First-principles data

formula, space group, system, method, result
FeNi6Ge (iron nickel germanide), P4/mmm, "Fe-site Pt (PtFe), 1 in every 4 substituted", DFT-r2SCAN, density of states within about 0.4 eV of the Fermi level 0.715 states/eV per atom; spin polarisation near the Fermi level -48.97 %; net spin moment of the cell 22.09 μB; largest spin moment on one atom 3.261 μB
Ba2Au4Sn3Sb, C222, "Ag substituting for Au (site 1 of 3), 1 in 12", DFT-PBEsol, density of states within about 0.4 eV of the Fermi level 0.448 states/eV per atom
LaRh2Si2 (lanthanum rhodium silicide), Fmmm, -, LDA (VWN), density of states within about 0.4 eV of the Fermi level 0.535 states/eV per atom
IrCo5Al2, Amm2, "Pd substituting for Ir, 1 in 4", DFT-PBEsol, density of states within about 0.4 eV of the Fermi level 1.255 states/eV per atom; spin polarisation near the Fermi level -60.16 %; net spin moment of the cell 27.36 μB; largest spin moment on one atom 1.415 μB
Au2Al, Cmc21, -, DFT-r2SCAN, density of states within about 0.4 eV of the Fermi level 0.185 states/eV per atom
ZrTiN2 (zirconium titanium nitride), P4mm, "Ti-site Sn (SnTi) (site 2 of 4), dopant: Sn, 12.5%", DFT-HSE06, density of states within about 0.4 eV of the Fermi level 0.336 states/eV per atom
Sc8As3SeS4, R-3m, "As-site P (PAs), 1 in every 6 substituted", DFT-r2SCAN, density of states within about 0.4 eV of the Fermi level 0.414 states/eV per atom
SrLaPt2P2 (strontium lanthanum platinum phosphide), P63/mmc, -, DFT-HSE06, density of states within about 0.4 eV of the Fermi level 0.221 states/eV per atom
NiAs-type PtSn, P63/mmc, "Sn-site Si (SiSn), 1 in every 24 substituted", r2SCAN+SOC, density of states within about 0.4 eV of the Fermi level 0.325 states/eV per atom
HfTaS2Se2, C2/m, "S-site P (PS), 1 in every 12 substituted", r2SCAN+D3(BJ), density of states within about 0.4 eV of the Fermi level 0.341 states/eV per atom
intermetallic Pt3AgZn2, P4/mmm, "neutral Ag on the Pt site (AgPt) (next to 4 Pt and 8 Zn), cell size N_atoms = 24", DFT-r2SCAN, density of states within about 0.4 eV of the Fermi level 0.263 states/eV per atom
intermetallic VWRh6, P-6m2, "neutral C interstitial (C_i), cell size N_atoms = 24", rev-vdW-DF2, density of states within about 0.4 eV of the Fermi level 0.742 states/eV per atom
La6Sn2NO, Fm-3m, "Sn-site Ga (GaSn), 1 in every 8 substituted", DFT-HSE06, density of states within about 0.4 eV of the Fermi level 0.562 states/eV per atom
intermetallic W3MoCu2Al10, P4/mmm, "Al-site Ge (GeAl) (next to 6 Al, 2 Cu, 1 Mo and 3 W), 1 in every 20 substituted", DFT-HSE06, density of states within about 0.4 eV of the Fermi level 0.129 states/eV per atom
intermetallic AgCu9, P4/m, "neutral vacant Cu site (VCu) (next to 12 Cu), cell size N_atoms = 30", DFT-r2SCAN, density of states within about 0.4 eV of the Fermi level 0.281 states/eV per atom
intermetallic Ba3Al5, P63/mmc, "neutral vacant Al site (VAl) (10-fold site), cell size N_atoms = 32", DFT-HSE06, density of states within about 0.4 eV of the Fermi level 0.375 states/eV per atom